First-principles data

According to r2SCAN on HSE06 geometries, F on O's site next to a vacancy of Zr in ZrSiO4 [I41/amd] (charge 0, spin 1/2, about C1 symmetry, nucleus: F with 1 Si at 1.62 Å and 1 Zr at 2.48 Å, part of the defect, 3.17 Å from the atom with the most spin) (remark: this charge is never the stable one) has an integrated spin magnetization in the atom's Voronoi volume of 0.000 electrons.

At the r2SCAN on HSE06 geometries level, In on Si's site next to interstitial Co in diamond cubic Si [Fd-3m] (charge 0, spin 1, about C3v symmetry, nucleus: Si with 3 Si at 2.33 to 2.34 Å, 1 In at 2.59 Å and 1 Co at 2.80 Å, 2.8 Å from the atom with the most spin, mean of 3 alike) shows an integrated spin magnetization in the atom's Voronoi volume of 0.021 electrons.

According to PBEsol on HSE06 geometries, an As-on-Si substitution adjacent to a vanadium-on-Si substitution in 4H-SiC [P63mc, #186] (4H polytype, charge 0, spin 1, on the hexagonal site of Si and the quasi-cubic site of Si, about Cs symmetry, nucleus: Si with 4 C at 1.83 to 1.91 Å, 3.1 Å from the atom with the most spin, mean of 2 alike) has an integrated spin magnetization in the atom's Voronoi volume of 0.013 electrons.

At the PBEsol on HSE06 geometries level, a Hg-on-Sn substitution in rutile SnO2 [P42/mnm, #136] (charge 0, spin 1, about D2h symmetry, nucleus: Sn with 6 O at 2.05 to 2.07 Å, 3.75 Å from the atom with the most spin, mean of 4 alike) shows an integrated spin magnetization in the atom's Voronoi volume of 0.001 electrons.

According to PBEsol on HSE06 geometries, F on O's site next to interstitial H in HfSiO4 [I41/amd] (charge +1, spin 1/2, about C1 symmetry, nucleus: Si with 3 O at 1.60 to 1.61 Å and 1 F at 1.70 Å, 1.98 Å from the atom with the most spin) (remark: this charge is never the stable one) has an integrated spin magnetization in the atom's Voronoi volume of 0.019 electrons.

At the r2SCAN on HSE06 geometries level, Nb on Zr's site next to Sc on Zr's site in monoclinic ZrO2 [P21/c] (charge -1, spin 1/2, about C1 symmetry, nucleus: Zr with 7 O at 2.04 to 2.29 Å, 3.41 Å from the atom with the most spin) shows an integrated spin magnetization in the atom's Voronoi volume of 0.013 electrons.

At the r2SCAN on HSE06 geometries level, Hf on Ga's site next to Li on Ga's site in beta-Ga2O3 [C2/m] (charge +1, spin 1, on the Ga site with 4 O at a mean 1.84 Å and the Ga site with 6 O at a mean 2.00 Å, about C1 symmetry, nucleus: Ga with 4 O at 1.82 to 1.89 Å, 3.55 Å from the atom with the most spin) shows an integrated spin magnetization in the atom's Voronoi volume of -0.007 electrons.

According to HSE06, a Cu-on-Y substitution in cubic Y2O3 (charge 0, spin 1, on the Y site with 6 O at a mean 2.28 Å, about S6 symmetry, nucleus: Y with 6 O at 2.24 to 2.33 Å, 3.97 Å from the atom with the most spin, mean of 6 alike) has an integrated spin magnetization in the atom's Voronoi volume of 0.003 electrons, an integrated p spin density inside the atomic PAW sphere of 0.003 electrons, a d contribution to the site's PAW-sphere spin magnetisation of 0.001 electrons and a f-orbital spin population in the atom's PAW sphere of 0.001 electrons.

At the HSE06 level, the Si-Ti pair (Si_Hf–Ti_Hf) in HfO2 [Pca21, #29] (charge +1, spin 1/2, about C1 symmetry, nucleus: Ti with 6 O at 1.84 to 2.24 Å, part of the defect, 5.13 Å from the atom with the most spin) (remark: a lower, rearranged state exists; the electron may be partly the host's own) shows an integrated spin magnetization in the atom's Voronoi volume of 0.000 electrons.

According to PBEsol on HSE06 geometries, an Ag-on-Si substitution in α-quartz SiO2 [P3221, #154] (charge +1, spin 1, about C1 symmetry, nucleus: Ag with 4 O at 1.89 to 2.23 Å, part of the defect, 2.23 Å from the atom with the most spin) (remark: a lower, rearranged state exists; may be spin-contaminated) has an integrated spin magnetization in the atom's Voronoi volume of 0.126 electrons.

According to r2SCAN on HSE06 geometries, Pd on C's site in C [Fd-3m] (charge -2, spin 1, about C3v symmetry, nucleus: C with 4 C at 1.52 to 1.55 Å, 3.93 Å from the atom with the most spin, mean of 6 alike) has an integrated spin magnetization in the atom's Voronoi volume of 0.029 electrons.

According to PBEsol on HSE06 geometries, the C-Si pair (C_N–Si_N) in β-Si3N4 [P63/m, #176] (charge +1, spin 1/2, on the N site with 3 Si at a mean 1.73 Å and the N site with 3 Si at a mean 1.73 Å, about C1 symmetry, nucleus: Si with 3 N at 1.69 to 1.70 Å and 1 Si at 2.32 Å, 2.32 Å from the atom with the most spin) (remark: this charge is never the stable one) has an integrated spin magnetization in the atom's Voronoi volume of 0.156 electrons.

At the DD-PBE0 on HSE06 geometries level, the F-vacancy pair (F_O–V_O) in A-La2O3 (charge -1, spin 1, on the O site with 6 La at a mean 2.73 Å and the O site with 4 La at a mean 2.39 Å, about Cs symmetry, nucleus: La with 6 O at 2.41 to 3.04 Å, with the most spin) shows an integrated spin magnetization in the atom's Voronoi volume of 0.464 electrons.

According to r2SCAN on HSE06 geometries, Mn on Hf's site in HfZrO4 [Pc] (polar orthorhombic phase, Hf and Zr in alternate (001) planes, charge -2, spin 5/2, about C1 symmetry, nucleus: Zr with 7 O at 2.06 to 2.26 Å, 3.43 Å from the atom with the most spin) has an integrated spin magnetization in the atom's Voronoi volume of 0.003 electrons.

According to HSE06, O on As's site next to S on As's site in zinc-blende GaAs [F-43m] (charge +1, spin 1/2, about Cs symmetry, nucleus: Ga with 2 As at 2.48 Å and 1 S at 2.50 Å, with the most spin) (remark: this charge is never the stable one) has an integrated spin magnetization in the atom's Voronoi volume of 0.426 electrons, a s-projected spin magnetization within the atom's PAW sphere of 0.163 electrons, an integrated p spin density inside the atomic PAW sphere of 0.181 electrons and a d contribution to the site's PAW-sphere spin magnetisation of -0.001 electrons.

According to r2SCAN on HSE06 geometries, Li on Al's site next to Sc on Al's site in wurtzite AlN [P63mc] (charge 0, spin 1, about Cs symmetry, nucleus: Sc with 5 N at 2.02 to 2.88 Å, part of the defect, 4.42 Å from the atom with the most spin) has an integrated spin magnetization in the atom's Voronoi volume of 0.011 electrons.

According to HSE06, the Y-Y pair (Y_Ti–Y_Ti) in anatase TiO2 (charge -1, spin 1/2, about C1 symmetry, nucleus: Y with 6 O at 2.09 to 2.37 Å, part of the defect, 2.37 Å from the atom with the most spin) has an integrated spin magnetization in the atom's Voronoi volume of -0.002 electrons, a s-projected spin magnetization within the atom's PAW sphere of -0.001 electrons, an integrated p spin density inside the atomic PAW sphere of -0.002 electrons and a d contribution to the site's PAW-sphere spin magnetisation of -0.003 electrons.

At the PBEsol on HSE06 geometries level, the Sb–vacancy pair (Sb_Ge–V_Ge) in Ge (at the measured lattice, charge 0, spin 1/2, about Cs symmetry, nucleus: Ge with 4 Ge at 2.45 to 2.49 Å, 5.98 Å from the atom with the most spin, mean of 2 alike) (remark: another electronic state than HSE06's) shows an integrated spin magnetization in the atom's Voronoi volume of 0.008 electrons.

According to HSE06, P on In's site next to a vacancy of In in zinc-blende InP [F-43m] (charge 0, spin 1/2, about Cs symmetry, nucleus: P with 4 In at 2.56 to 2.58 Å, 4.07 Å from the atom with the most spin, mean of 2 alike) (remark: a lower, rearranged state exists) has an integrated spin magnetization in the atom's Voronoi volume of 0.040 electrons, a s-projected spin magnetization within the atom's PAW sphere of 0.002 electrons and an integrated p spin density inside the atomic PAW sphere of 0.023 electrons.

At the HSE06 level, Mn on Ga's site next to interstitial F in wurtzite GaN [P63mc] (charge 0, spin 3/2, about Cs symmetry, nucleus: F with 1 Mn at 1.82 Å and 2 Ga at 2.04 Å, part of the defect, 1.82 Å from the atom with the most spin) shows an integrated spin magnetization in the atom's Voronoi volume of 0.003 electrons and an integrated p spin density inside the atomic PAW sphere of -0.015 electrons.

According to r2SCAN on HSE06 geometries, the C-Zn pair (C_Al–Zn_Al) in corundum (Al2O3) (charge -1, spin 1/2, about C1 symmetry, nucleus: Al with 6 O at 1.75 to 2.12 Å, 3.09 Å from the atom with the most spin) has an integrated spin magnetization in the atom's Voronoi volume of 0.008 electrons.

According to PBEsol on HSE06 geometries, a Ni-on-Ti substitution in antiferrodistortive TiSrO3 (charge -1, spin 1/2, about C1 symmetry, nucleus: Ti with 6 O at 1.84 to 2.04 Å, 3.88 Å from the atom with the most spin, mean of 2 alike) (remark: some of the distortion may be the host's own) has an integrated spin magnetization in the atom's Voronoi volume of 0.020 electrons.

At the HSE06 level, a Se-on-O substitution in bixbyite In2O3 [Ia-3, #206] (charge +1, spin 1/2, about C1 symmetry, nucleus: Se with 1 O at 2.36 Å and 4 In at 2.42 to 2.90 Å, part of the defect and with the most spin) (remark: this charge is never the stable one) shows an integrated spin magnetization in the atom's Voronoi volume of 0.414 electrons, a s-projected spin magnetization within the atom's PAW sphere of 0.017 electrons, an integrated p spin density inside the atomic PAW sphere of 0.271 electrons and a d contribution to the site's PAW-sphere spin magnetisation of 0.004 electrons.